silver chloride (AgCl), (001)-oriented film, thickness ≈ 11 Å, Na substituted for the outermost Ag by SCAN => ionization potential 5.0 eV